Computed values

Q: What does RPBE//r2SCAN+rVV10 give for imidazole adsorbed on bare tungsten(110) (1.13 nm² surface unit cell) (remark: not checked against measurements)?
A: The molecular adsorption energy (negative if bound) is -1.04 eV.

Q: What does rev-vdW-DF2//r2SCAN+rVV10 give for HfCl4 adsorbed on a full inhibitor layer of 1,2,4-triazole (bound by triazole + NH2* → C2H2N3* + NH3; 3.4 per nm²), less one molecule per cell, on a-Si3N4 with an areal density of 4.3 per nm² for NH2 and 4.3 per nm² for NH (1.16 nm² surface unit cell) (remark: not checked against measurements; one patch of a glass that a learned potential made; the slab has a lower form)?
A: The molecular adsorption energy (negative if bound) is -1.80 eV.